Simulation summary

CeCoB4 (space group Cmmm) | DFT-r2SCAN | bulk modulus: 197 GPa
NaRaP (space group P-62m) | DFT-r2SCAN | bulk modulus: 33 GPa
Ti₇MnAl₂₄ (space group P4mm) | DFT-r2SCAN | bulk modulus: 113 GPa
Hg₃Cd₄Te₆I₂ (space group P3m1) | r2SCAN+rVV10 | bulk modulus: 27 GPa
Ni4AlSi3 (space group Pm) | DFT-r2SCAN | bulk modulus: 172 GPa
CaCuSn (space group P63/mmc) | DFT-r2SCAN | bulk modulus: 49 GPa
VPd₅ (space group I4₁/amd) | DFT-r2SCAN | bulk modulus: 184 GPa
LiCo3Ni4H2 (space group P-3m1) | DFT-r2SCAN | bulk modulus: 173 GPa
Mn₅Ge₃ (space group P6₃/mcm) | DFT-r2SCAN | bulk modulus: 104 GPa
Sn₂V₃S₆ (space group R-3) | DFT-r2SCAN | bulk modulus: 57 GPa
Ni3Ti5Cl24 (space group P-31m) | r2SCAN+U+rVV10 | bulk modulus: 16 GPa
Ni₃Ga₂As (space group Pnma) | DFT-PBEsol | bulk modulus: 147 GPa
PbIn2Se4 (space group Pnma) | r2SCAN+rVV10 | bulk modulus: 57 GPa
K3ZrSeBrF4 (space group I4mm) | DFT-r2SCAN | bulk modulus: 25 GPa
LiZn₂ScS₄ (space group Pmn2₁) | r2SCAN+rVV10 | bulk modulus: 58 GPa
MnCoAl₂ (space group P4/mmm) | DFT-r2SCAN | bulk modulus: 129 GPa
Rh₃₂Be₁₅Si₁₇ (space group Im-3m) | DFT-r2SCAN | bulk modulus: 254 GPa
MnOCl (manganese(III) oxychloride) (space group P2₁/m) | r2SCAN+rVV10 | bulk modulus: 41 GPa
SrFe₂O₄ (space group P2₁) | r2SCAN+U | bulk modulus: 62 GPa
Cs₃Fe₃Os₄O₁₆ (space group P-43m) | r2SCAN+U | bulk modulus: 36 GPa
Ti₃SnN (space group Pm-3m) | DFT-r2SCAN | bulk modulus: 151 GPa
Fe5Be19Al5B (space group R3m) | DFT-r2SCAN | bulk modulus: 144 GPa
Cu₂WS₇ (space group Cm) | r2SCAN+D4 | bulk modulus: 23 GPa
Na₃Sn (space group Fm-3m) | DFT-r2SCAN | bulk modulus: 20 GPa